1. 4H-SiC in P63mc, Mg on C's site, 4H polytype, quasi-cubic (k) C site, charge +2, 2 unpaired electrons, Mg relaxed off the site, no free-carrier scattering, averaged over directions: r2SCAN + T-matrix and Boltzmann transport (remark: this method missed its lab check on dopants that give free carriers; the defect's scattering is probably a little low; leaves out scattering by the defect's spin or reorientation; may not be converged in the phonon mesh) lattice thermal conductivity at 300 K (1e17 defects/cm³) 426 W/(m K), lattice thermal conductivity at 300 K (1e18 defects/cm³) 408 W/(m K), lattice thermal conductivity at 300 K (1e19 defects/cm³) 320 W/(m K), lattice thermal conductivity at 300 K (1e20 defects/cm³) 157 W/(m K)
2. the gas-phase oxidative addition Ni(PF3)3 + HI → NiHI(PF3)3: transition-state theory with Eckart tunneling on PW6B95-D3(BJ)//ωB97X-D3(BJ) (remark: the same calculation in ωB97M-V missed its lab check on rates; in ωB97M-V at 300 °C it's limited by collisions, so only an upper bound; overstated, as the saddle lies below the reactants; may be far slower at low pressure) log10 of the rate constant in cm³ molecule⁻¹ s⁻¹ (100 °C, high-pressure limit) -9.6, log10 of the rate constant in cm³ molecule⁻¹ s⁻¹ (200 °C, high-pressure limit) -9.6, log10 of the rate constant in cm³ molecule⁻¹ s⁻¹ (300 °C, high-pressure limit) -9.7, log10 of the rate constant in cm³ molecule⁻¹ s⁻¹ (400 °C, high-pressure limit) -10.1
3. dissociation of adsorbed CH3CH2CH to adsorbed CH3CH2C and H on Sc/Si-terminated ScSi(010) (unit cell with c < a < b): rev-vdW-DF2 (remark: the program warned about an electronic state) C-H distance in the transition state (breaking bond) 1.61 Å, magnitude of the transition state's imaginary frequency (rigid slab) 1026 cm-1, net Bader charge on the adsorbate in the transition state -1.89 e, zero-point correction to the forward barrier -0.14 eV
4. Si on Hf's site in free-standing monolayer 1T-HfS2: HSE06 (remark: such sites, shapes and spins missed their lab check) net spin moment (charge -2) 0.0 μB, distance from the Si atom to its nearest neighbour, S (charge -2) 2.43 Å, Bader charge of the Si atom (charge -2) 1.68 e
5. gas-phase dissociative ionization e⁻ + AlMe(acac) → AlMe⁺ + acac + 2 e⁻, acac: acetylacetonato: B2GP-PLYP-D3(BJ)//ωB97X-D3(BJ) (remark: not checked against measurements) thermochemical threshold energy at 0 K 11.85 eV
6. alpha-GaN, H_i–N_i pair, minimum-energy configuration at every charge state: r2SCAN (remark: not checked against measurements) relaxation volume (charge 0) 13.8 Å³, slope of the formation energy with tensile biaxial strain in the (001) plane (charge 0) -297 meV/%, slope of the formation energy with tensile strain under uniaxial stress along [100] (charge 0, minimum over orientations) -140 meV/%, slope of the formation energy with tensile strain under uniaxial stress along [100] (charge 0, maximum over orientations) -29 meV/%
7. F-terminated Si(100)-(2×1) (one F per dimer atom), etch step (*Si)SnF3 + HF(g) → *SiH + SnF4(g) (HF breaking the last Sn-Si back bond; once the site has reacted with 2 F2; Sn in place of the reacting Si atom), computational cell spanning 1.18 nm² in the surface plane: rev-vdW-DF2//r2SCAN+rVV10 (remark: r2SCAN+rVV10 missed its lab check on barriers) activation barrier (from the adsorbed state) 1.83 eV, transition-state energy (relative to the separated reactants) 1.46 eV
8. corundum (Al2O3), Mg_Al–V_O pair, minimum-energy configuration at every charge state: HSE06 (remark: the supercell may bias an open shell's anisotropy; not checked against measurements) change in formation energy at a hydrostatic volume change of -1.5% (charge 0) 81 meV, change in formation energy at a hydrostatic volume change of +1.5% (charge 0) -88 meV, change in formation energy at -2% biaxial strain in the (001) plane (charge 0) 159 meV, change in formation energy at +2% biaxial strain in the (001) plane (charge 0) -225 meV, change in formation energy at -1% strain under uniaxial stress along [100] in the most favourable orientation (charge 0) 8 meV, change in formation energy at +1% strain under uniaxial stress along [100] in the most favourable orientation (charge 0) -59 meV
9. bare ruthenium(0001), reaction [C4H9O3P]H* + HfCp(NMe2)3 → [C4H9O3P]Hf(C5H5)(NMe2)2* + HNMe2 (HfCp(NMe2)3 = (cyclopentadienyl)tris(dimethylamido)hafnium) at a full inhibitor layer of butylphosphonic acid (bound by BuPO3H2 → PC4H10O3* + ½ H2; 5.7 per nm²), less one molecule per cell,, cell footprint 1.57 nm²: optB88-vdW//r2SCAN+rVV10 (remark: not checked against measurements; a spectator ligand has slipped on or left its metal; the reference layer relaxed to a lower form; the separated products may be too high) reaction energy (from the separated reactants to the separated products) 1.35 eV
10. amorphous In-Ga-Zn oxide (In:Ga:Zn = 1:1:2), In atom (with a share of the trapped electrons; neighbours O at 2.17, 2.18 and 2.28 Å; nearest metal Zn at 2.75 Å; 3.66 Å from the defect) at interstitial H (charge -1; as a hydroxyl; nearest metals Zn at 2.5 Å, Zn at 2.5 Å, Zn at 2.6 Å, Ga at 2.7 Å and In at 2.8 Å): HSE06 ΔSCF on r2SCAN geometries (remark: not checked against measurements; a learned potential made the glass; metals trap two of the electrons, and in HSE06 such forms are almost never as stable as charge +1; includes a lasting rearrangement of the glass; without the cell's charged background, about 0.2 eV higher per unit of positive charge) core-level In 3d binding-energy shift (relative to its element's mean in the defect-free film) 0.00 eV
11. the gas-phase dissociative ionization e⁻ + LuBr → Lu + Br⁺ + 2 e⁻: CCSD(T)//ωB97X-D3(BJ) (remark: not checked against measurements; includes a large, rough spin-orbit shift; an atom's spin-orbit lowering may be too small) thermochemical threshold energy at 0 K 16.61 eV
12. C2H2(ads) → CHC(ads) + H(ads) on the Rh(111) surface: rev-vdW-DF2 (remark: this method missed its lab check) activation barrier from the adsorbed reactant 0.97 eV, energy of the transition state relative to the gas-phase reactant -1.89 eV
13. rhombohedral AlF3, Co_i center: r2SCAN with HSE06 band edges (remark: a lower state may be missing) lowest stable charge -2 e
14. bare W(100) slab, one impact of a neutral 15 eV He atom, incident along the normal, on a line that passes 0.53 Å from W at the top and 1.73 Å from W 1.5 Å below the top, slab at 0 K, at the moment of the greatest force on the projectile: RPBE on r2SCAN geometries (remark: not checked against measurements; one trajectory, not a mean) potential energy (relative to the slab at rest and the projectile far away) 12.46 eV
15. LiRh2Si2 in P4/mbm, geometry optimized at the r²SCAN level: r2SCAN product ρλ of resistivity and mean free path (constant mean free path, along a) 19.7 ×10⁻¹⁶ Ω m², product ρλ of resistivity and mean free path (constant mean free path, along c) 17.3 ×10⁻¹⁶ Ω m², product ρλ of resistivity and mean free path (constant mean free path, from the conductivity's mean over directions) 18.8 ×10⁻¹⁶ Ω m²
16. dried a-SiO2 with strained, exposed Si atoms and 1.4 free OH groups per nm², C atom (in C2H5S; bonded to 2 H, C and S) of reacted EtSH (split into C2H5S (on Si) and H (on O)), surface concentration Γ = 0.69 nm⁻²: r2SCAN ΔSCF on r2SCAN+rVV10 geometries (remark: its lab check passed, but had no case like this; one small patch, and a learned potential made the glass; the surface is metastable, as it has a lower form; other products may be lower) core-level C 1s binding energy (from the vacuum level of the adsorbate-free surface, calibrated to one measured line) 290.85 eV
17. amorphous In-Ga-Zn oxide (In:Ga:Zn = 5:1:6), O atom (bonded to 1 Ga and 3 Zn; 2.72 Å from the defect) at an O vacancy holding two H (charge 0; as two H on metals; the missing O was bonded to 2 In and 1 Ga; nearest metals Ga at 1.8 Å, In at 2.1 Å, Zn at 3.0 Å, In at 3.2 Å and Zn at 3.4 Å): LAK on r2SCAN geometries (remark: such values missed their lab check; a learned potential made the glass; includes a lasting rearrangement of the glass) quadrupole coupling C_Q of ¹⁷O 3.83 MHz
18. aqueous reaction H2O + Si(OH)3(OSi(OH)2(NHSiH3)) → SiH3(NH2) + Si(OH)3(OSi(OH)3), in pure water, 1 M undissociated molecules, continuum solvation only: PBE0-D3(BJ)/SMD//B3LYP-D4 (remark: checked against only a few measurements) Gibbs energy of reaction at 25 °C -29.1 kJ/mol
19. a-InGaZnO4, O atom (bonded to 2 In, 1 Ga and 1 Zn at 1.89 to 2.22 Å), quenched, defect-free, sample ID 7: LAK on r2SCAN geometries (remark: such values missed their lab check; a learned potential made the glass) quadrupole coupling C_Q of ¹⁷O -3.23 MHz
20. clean (0001) surface of cobalt, Cl atom (bonded to 3 Co of the surface) of reacted AlMe2Cl (split into CH3Al (on Co), CH3 (on Co) and Cl (on Co)), surface concentration Γ = 1.19 nm⁻²: RPBE ΔSCF on r2SCAN+rVV10 geometries (remark: its lab check passed, but had no case like this; other products may be lower) core-level Cl 2p3/2 binding energy (from the Fermi level, calibrated to one measured line) 198.74 eV
21. TiN in Fm-3m, unsupported (111) film with a thickness of 0.61 nm, made, 5 atomic planes, both outermost planes Ti, [10-1] transport at 300 K: RPBE on rescaled r2SCAN geometries (remark: not checked against measurements) ballistic conductance per width 5.34 G₀/nm, ballistic conductance per cross-sectional area 0.670 ×10¹⁵ S/m², ratio to the bulk's ballistic conductance per area 0.545, ratio to the bulk's conductivity (at the same constant relaxation time) 0.222, share of the ballistic conductance in the majority spin channel 25 %
22. a-SiO2 between two TiN(001) contacts (1.7 extra O/nm²), Ti atom (bonded to 4 N at 2.08 to 2.12 Å; 2.1 Å from the defect's centre; 2.1 Å into the electrode from the electrode's outer plane) at an N vacancy (4.2 Å into the electrode from the electrode's outer plane) in a stack: r2SCAN ΔSCF (remark: atoms' shifts narrowly missed their lab check; one small model of the interface) core-level Ti 2p3/2 binding energy (from the Fermi level, calibrated to one measured line) 454.46 eV, core-level Ti 2p binding-energy shift (relative to the mean line inside the electrode without the defect) -0.64 eV
23. free pair of neutral aluminum and indium atoms, lowest electronic state found, classical scattering, repulsive part of the potential, vs. center-of-mass energy: scalar-relativistic MP2 (remark: not checked against measurements) momentum-transfer cross section (at 100 eV) 3.77 Å², momentum-transfer cross section (at 300 eV) 2.31 Å², momentum-transfer cross section (at 1000 eV) 1.15 Å², momentum-transfer cross section (at 3000 eV) 0.550 Å²
24. 2H-stacked WS2 (P63/mmc) in which arsenic substitutes for 1.56% of the sulfur atoms (impurity density 5.7×10²⁰ cm⁻³), bulk layered compound, periodic impurities in the neutral charge state, lattice vectors from r2SCAN+rVV10 before doping, SOC off: r2SCAN on r2SCAN+rVV10 geometries (remark: not checked against measurements) shift of the valence band edge on doping (aligned at the host's cores) 0.059 eV, spectral weight kept by the valence band edge 98 %, share of the valence band edge on As 1.5 %, shift of the conduction band edge on doping (aligned at the host's cores) 0.017 eV, spectral weight kept by the conduction band edge 98 %, share of the conduction band edge on As 0.2 %